Computed values

crystal  functional  remark  result
amorphous Ta53La47 oxide  r2SCAN with HSE06's shift  a learned potential made the glass  calculated Tauc gap energy ET 5.135 eV; refractive index n at λ = 633 nm 2.075
a-Ta₂₅.₄Sc₃Mg₁.₈O₆₉.₈  r2SCAN with HSE06's shift  a learned potential made the glass  calculated Tauc gap energy ET 4.710 eV; refractive index n at λ = 633 nm 2.102
a-GeSiS (atomic ratio Ge:Si:S = 22:23:55)  r2SCAN with HSE06's shift  a learned potential made the glass; this method failed a lab check: Tauc gap, between like materials  calculated Tauc gap energy ET 1.474 eV
a-AsTeSe (atomic ratio As:Te:Se = 42:23:35)  r2SCAN with HSE06's shift  a learned potential made the glass; this method failed a lab check: Tauc gap, between like materials  calculated Tauc gap energy ET 1.090 eV
a-Al₁₉Ge₁₇.₅O₆₃.₅  r2SCAN with HSE06's shift  a learned potential made the glass  calculated Tauc gap energy ET 4.432 eV; refractive index n at λ = 633 nm 1.722
a-Al<sub>0.37</sub>Si<sub>0.37</sub>Hf<sub>0.26</sub>O<sub>1.81</sub>  r2SCAN with HSE06's shift  a learned potential made the glass  calculated Tauc gap energy ET 6.034 eV; refractive index n at λ = 633 nm 1.712
a-Si₂₀.₃Al₉.₂B₆.₉Zr₁.₉O₄₈.₁N₁₃.₆  r2SCAN with HSE06's shift  a learned potential made the glass  calculated Tauc gap energy ET 5.304 eV; refractive index n at λ = 633 nm 1.657
a-SiSe (atomic ratio Si:Se = 48:52)  r2SCAN with HSE06's shift  a learned potential made the glass; this method failed a lab check: Tauc gap, between like materials  calculated Tauc gap energy ET 2.044 eV
a-InAsSe (atomic ratio In:As:Se = 7:36:57)  r2SCAN with HSE06's shift  a learned potential made the glass; this method failed a lab check: Tauc gap, between like materials  calculated Tauc gap energy ET 1.503 eV
amorphous Ge49Te51  r2SCAN with HSE06's shift  a learned potential made the glass; this method failed a lab check: Tauc gap, between like materials  calculated Tauc gap energy ET 0.346 eV
a-La₁₅.₃Al₁₄.₆Ge₈.₄O₆₁.₇  r2SCAN with HSE06's shift  a learned potential made the glass  calculated Tauc gap energy ET 5.565 eV; refractive index n at λ = 633 nm 1.834
a-Sn₂₁.₆Hf₆.₅Al₃.₄In₂.₇O₆₅.₆  r2SCAN with HSE06's shift  a learned potential made the glass  calculated Tauc gap energy ET 3.012 eV; refractive index n at λ = 633 nm 2.032
a-GeTeSe (atomic ratio Ge:Te:Se = 26:34:40)  r2SCAN with HSE06's shift  a learned potential made the glass; this method failed a lab check: Tauc gap, between like materials  calculated Tauc gap energy ET 1.019 eV
a-SbPTe (atomic ratio Sb:P:Te = 27:7:66)  r2SCAN with HSE06's shift  a learned potential made the glass; this method failed a lab check: Tauc gap, between like materials  calculated Tauc gap energy ET 0.602 eV
amorphous As46Si21Se33  r2SCAN with HSE06's shift  a learned potential made the glass; this method failed a lab check: Tauc gap, between like materials  calculated Tauc gap energy ET 1.607 eV
a-GeTeS (atomic ratio Ge:Te:S = 38:30:32)  r2SCAN with HSE06's shift  a learned potential made the glass; this method failed a lab check: Tauc gap, between like materials  calculated Tauc gap energy ET 0.906 eV